DFT results

## the intermediate in the aqueous cleavage of the Si-N bond of Si(OH)3-NHSiH3 (a cluster model of silicon nitride) by H3PO4, 1 further explicit water, etchant at 1 mol/L, associative path; at this point: adduct
ωB97M-V/SMD//B3LYP-D4 results
Wiberg bond index of the Si–N bond to the leaving group: 0.41
IAO-derived charge of the silicon center: 1.85 e
intrinsic atomic orbital (IAO) charge of the departing nitrogen: -0.94 e

## first intermediate on the Si–N cleavage pathway for HF$_{2}$⁻ attack on the SiN_x model cluster Si(OH)$_{3}$-NHSiH$_{3}$ in water, 4 further explicit waters, etchant at 1 mol/L, associative path; at this point: adduct
ωB97M-V/SMD//B3LYP-D4 results
Wiberg bond index of the Si–N bond to the leaving group: 0.69
IAO-derived charge of the silicon center: 1.86 e
intrinsic atomic orbital (IAO) charge of the departing nitrogen: -1.17 e
Wiberg bond order (WBO) of the new silicon–fluorine bond: 0.44

## second intermediate in the NH$_{3}$-assisted hydrolysis of the Si–N bond of Si(OH)$_{2}$F-NHSiH$_{3}$ (silicon nitride cluster model) in aqueous solution, 3 further explicit waters, etchant at 1 mol/L, associative path; at this point: adduct
ωB97M-V/SMD//B3LYP-D4 results
Wiberg bond index of the Si–N bond to the leaving group: 0.41
IAO-derived charge of the silicon center: 1.90 e
intrinsic atomic orbital (IAO) charge of the departing nitrogen: -0.94 e

## the fifth intermediate in the aqueous cleavage of the Si-N bond of Si(NH2)2-NH in the ring Si(NH2)2NH(SiH2NH)3 (a cluster model of silicon nitride) by water (helped by H3PO4), 3 further explicit waters, etchant at 1 mol/L, associative path; at this point: adduct
ωB97M-V/SMD//B3LYP-D4 results
Wiberg bond index of the Si–N bond to the leaving group: 0.71
IAO-derived charge of the silicon center: 1.73 e
intrinsic atomic orbital (IAO) charge of the departing nitrogen: -1.18 e
Wiberg bond order (WBO) of the new silicon–oxygen bond: 0.74

## second transition state in the aqueous cleavage of the Si-N bond of Si(OH)-NH at a corner of the cage Si4(NH)6, whose other corners bear H (a cluster model of silicon nitride) by H3PO4, 3 further explicit waters, etchant at 1 mol/L, associative path; at this point: H transfer
ωB97M-V/SMD//B3LYP-D4 results
Wiberg bond index of the Si–N bond to the leaving group: 0.77
IAO-derived charge of the silicon center: 1.76 e
intrinsic atomic orbital (IAO) charge of the departing nitrogen: -1.19 e

## the first intermediate in the aqueous cleavage of the Si-N bond of SiF3-NHSiH3 (a cluster model of silicon nitride) by water, 1 further explicit water, in pure water, associative path; at this point: adduct
ωB97M-V/SMD//B3LYP-D4 results
Wiberg bond index of the Si–N bond to the leaving group: 0.81
IAO-derived charge of the silicon center: 1.99 e
intrinsic atomic orbital (IAO) charge of the departing nitrogen: -1.20 e
Wiberg bond order (WBO) of the new silicon–oxygen bond: 0.39

## first transition structure for hydrolytic Si–N bond scission aided by NH$_{3}$ in Si(NHSiH$_{3}$)(OH)$_{2}$-NHSiH$_{3}$ (a molecular model of silicon nitride) in aqueous medium, 3 further explicit waters, etchant at 1 mol/L, associative path; at this point: Si-O forms and H transfer
ωB97M-V/SMD//B3LYP-D4 results
Wiberg bond index of the Si–N bond to the leaving group: 0.74
IAO-derived charge of the silicon center: 1.77 e
intrinsic atomic orbital (IAO) charge of the departing nitrogen: -1.18 e
Wiberg bond order (WBO) of the forming silicon–oxygen bond: 0.41

## the second transition state in the aqueous cleavage of the Si-N bond of Si(NH2)3-NH2 (a cluster model of silicon nitride) by acid hydrolysis with H3O⁺, 4 further explicit waters, etchant at 1 mol/L, associative path; at this point: H transfer
ωB97M-V/SMD//B3LYP-D4 results
Wiberg bond index of the Si–N bond to the leaving group: 0.82
IAO-derived charge of the silicon center: 1.73 e
intrinsic atomic orbital (IAO) charge of the departing nitrogen: -1.04 e

## third transition state for F⁻ attack on the Si-N bond of SiF$_{3}$-N(SiH$_{3}$)$_{2}$, a cluster model of Si3N4, in aqueous solution, 2 further explicit waters, etchant at 1 mol/L, associative path; at this point: 2 H transfers
ωB97M-V/SMD//B3LYP-D4 results
Wiberg bond index of the Si–N bond to the leaving group: 0.47
IAO-derived charge of the silicon center: 1.94 e
intrinsic atomic orbital (IAO) charge of the departing nitrogen: -1.24 e

## second intermediate in the NH$_{3}$-assisted hydrolysis of the Si–N bond of Si(NHSiH$_{3}$)(NH$_{2}$)$_{2}$-NHSiH$_{3}$ (silicon nitride cluster model) in aqueous solution, 3 further explicit waters, etchant at 1 mol/L, associative path; at this point: adduct
ωB97M-V/SMD//B3LYP-D4 results
Wiberg bond index of the Si–N bond to the leaving group: 0.73
IAO-derived charge of the silicon center: 1.72 e
intrinsic atomic orbital (IAO) charge of the departing nitrogen: -1.18 e
Wiberg bond order (WBO) of the new silicon–oxygen bond: 0.59

## second intermediate formed when the Si–N bond of the silicon nitride cluster model SiF$_{3}$–NHSiH$_{3}$ is cleaved by acid hydrolysis with H$_{3}$O⁺ in water, 1 further explicit water, etchant at 1 mol/L, associative path; at this point: adduct
ωB97M-V/SMD//B3LYP-D4 results
Wiberg bond index of the Si–N bond to the leaving group: 0.46
IAO-derived charge of the silicon center: 2.03 e
intrinsic atomic orbital (IAO) charge of the departing nitrogen: -0.94 e
Wiberg bond order (WBO) of the new silicon–oxygen bond: 0.67

## the transition state in the aqueous cleavage of the Si-N bond of Si(CH3)3-NHSiH3 (a cluster model of SiCN) by H2F3⁻, 3 further explicit waters, etchant at 1 mol/L, direct path with no adduct; at this point: Si-F forms, Si-N breaks and H transfer
ωB97M-V/SMD//B3LYP-D4 results
Wiberg bond index of the Si–N bond to the leaving group: 0.54
IAO-derived charge of the silicon center: 1.48 e
intrinsic atomic orbital (IAO) charge of the departing nitrogen: -0.94 e
Wiberg bond order (WBO) of the forming silicon–fluorine bond: 0.09

## third intermediate in the aqueous cleavage of the Si-N bond of Si(NH2)2(OH)-N(SiH3)2 (a cluster model of silicon nitride) by HF2⁻ with NH4⁺, 3 further explicit waters, etchant at 1 mol/L, its parts already together, associative path; at this point: adduct
ωB97M-V/SMD//B3LYP-D4 results
Wiberg bond index of the Si–N bond to the leaving group: 0.61
IAO-derived charge of the silicon center: 1.83 e
intrinsic atomic orbital (IAO) charge of the departing nitrogen: -1.33 e

## 1st TS of Si-O scission in SiO$_{2}$ wet etching (etchant NH$_{3}$, water solvent, cluster model Si(OSiH$_{3}$)$_{3}$-OH), 3 further explicit waters, etchant at 1 mol/L, associative path; at this point: Si-N forms
ωB97M-V/SMD//B3LYP-D4 results
Wiberg bond order (WBO) of the forming silicon–nitrogen bond: 0.18

## third intermediate (INT3) in the aqueous cleavage of the Si-N bond of Si(NH$_{2}$)$_{2}$F-NHSiH$_{3}$, a silicon nitride cluster model, by the HF$_{2}$⁻ anion, 6 further explicit waters, etchant at 1 mol/L, associative path; at this point: adduct
ωB97M-V/SMD//B3LYP-D4 results
Wiberg bond index of the Si–N bond to the leaving group: 0.64
intrinsic atomic orbital (IAO) charge of the departing nitrogen: -1.16 e
Wiberg bond order (WBO) of the new silicon–oxygen bond: 0.59